First-principles data

adsorbate-free Ir(111), reaction BCl3 → BCl2* + Cl* (dissociative adsorption), 1.02 nm² simulation cell by r²SCAN+rVV10 → TS bond length of the B–Cl bond that is cleaved 2.41 Å, lower bound on the imaginary frequency of the transition state 194 cm⁻¹